monoclinic Ni8Ge2Si in C2/m was studied in r²SCAN, where its cell volume per atom equals 11.2 Å3/atom.